According to PET-MAD-S 1.6 (machine-learned potential), Pb6SnTe7 (R-3m) (remark: without LO-TO splitting) has a highest zone-center phonon frequency of 124 cm⁻¹.
At the HSE06 level, Sn2SrS3 (I4/mmm) shows a formation energy of -0.98 eV per atom.
At the r2SCAN level, CaSr3S4 (P4/mmm) shows a formation energy of -2.47 eV per atom.
At the r²SCAN+D3(BJ) level, MgVI4 (R-3m) (+2.4% uniaxial strain along [11-20]) (remark: without LO-TO splitting) shows a highest zone-center phonon frequency of 279 cm⁻¹.